First-principles data

At the optB88-vdW level, WNi₈ (I4/mmm, No. 139) (-2.4% strain applied along the [100] axis) shows a density of states N(E) averaged over approximately EF ± 0.2 eV of 1.170 states/eV per atom.
At the rSCAN level, Pd₇Ge (Fm3̄m, No. 225) (biaxially strained by +2.4% in the (001) plane, cell otherwise fixed) shows a density of states N(E) averaged over approximately EF ± 0.2 eV of 1.299 states/eV per atom.
According to LDA, SrPd2Si2 (P4/nmm) (+3.38% shear strain between [001] and [110]) has a density of states N(E) averaged over approximately EF ± 0.2 eV of 0.464 states/eV per atom.
According to GGA-PBEsol, Au₃Cu₂ (P3̄m1, No. 164) (+1.2% strain applied along the [112̄0] axis) has a density of states N(E) averaged over approximately EF ± 0.2 eV of 0.323 states/eV per atom and a uniaxial normal stress (compression negative) of -0.678 GPa.
According to HISS, Fe₄ZnGa₃ (R3̄m, No. 166) (uniaxial strain ∥ [11̄00]: -2.4%, transverse dimensions constant) has a density of states N(E) averaged over approximately EF ± 0.2 eV of 0.194 states/eV per atom, a spin polarization near the Fermi level of -13.95 % and a largest single-site spin moment (m_max) of 2.692 μ_B.
At the LDA level, CaRhFeAsP (Imm2, No. 44) ([010], [001] shear strain component = +2.25%) (remark: doubtful: it relaxed to a cell whose proportions differ from the given one's by over 8%) shows a density of states N(E) averaged over approximately EF ± 0.2 eV of 0.475 states/eV per atom, a strain-induced change in total energy of 1.610 meV per atom and a shear stress component of 1.503 GPa.
At the GGA-PBEsol level, Rh5Cu2 (Immm) (-1.2% uniaxial strain along [001]) (remark: doubtful: the average over energy may be far from the value at the Fermi level itself, and can even change the other way) shows a density of states N(E) averaged over approximately EF ± 0.2 eV of 1.289 states/eV per atom.
According to vdW-DF-cx, Mg₂IrO₄ (P2/m, No. 10) has a density of states N(E) averaged over approximately EF ± 0.2 eV of 0.634 states/eV per atom and a largest single-site spin moment (m_max) of 0.000 μ_B.
At the MS2 level, MoRuCoSi₃ (Pmm2, No. 25) shows a density of states N(E) averaged over approximately EF ± 0.2 eV of 0.456 states/eV per atom.
According to WC, CaCrRh₂ (P4/mmm, No. 123) (at 9 GPa) has a density of states N(E) averaged over approximately EF ± 0.2 eV of 0.761 states/eV per atom, a mean Fermi velocity ⟨vF⟩ of 3.323 10⁵ m/s, a spin polarization near the Fermi level of 27.73 % and a largest single-site spin moment (m_max) of 1.665 μ_B.
Experiment gives unstrained MnPd (CuAuI type, P4/mmm) an ordered moment of 4.4 μB (for Mn, 298 K, neutron diffraction). At the PBEsol+SOC level, B2 MnPd (-1.2% biaxial strain parallel to (001)) (remark: not the ground state) shows a density of states N(E) averaged over approximately EF ± 0.2 eV of 0.555 states/eV per atom, a largest single-site spin moment (m_max) of 3.879 μ_B and a largest orbital moment magnitude on any atom of 0.029 μ_B.
At the HSE level, SrTiH4 (R-3m) shows a density of states N(E) averaged over approximately EF ± 0.2 eV of 0.189 states/eV per atom, a GH of 44.05 GPa, a Young's modulus E in the Hill approximation of 110.1 GPa, an elastic modulus C11 of 116.5 GPa, an elastic modulus C12 of 46.35 GPa and an elastic modulus C13 of 40.34 GPa.
At the r²SCAN level, CrB-type MnB (+2% biaxial strain parallel to (001)) shows a density of states N(E) averaged over approximately EF ± 0.2 eV of 0.387 states/eV per atom, a mean Fermi velocity ⟨vF⟩ of 3.485 10⁵ m/s, a spin polarization near the Fermi level of 6.82 % and a largest single-site spin moment (m_max) of 2.426 μ_B.
According to vdW-DF2, LaIrPdSb₂ (P4/nmm, No. 129) has a density of states N(E) averaged over approximately EF ± 0.2 eV of 0.441 states/eV per atom.
At the optB88-vdW level, ZrCoGa₅ (P4/mmm, No. 123) (constrained to the LuCoGa₅ lattice) shows a density of states N(E) averaged over approximately EF ± 0.2 eV of 0.400 states/eV per atom.
At the LDA level, BaCuZn₂ (Cmcm, No. 63) (-0.75% strain applied along the [100] axis) shows a density of states N(E) averaged over approximately EF ± 0.2 eV of 0.484 states/eV per atom.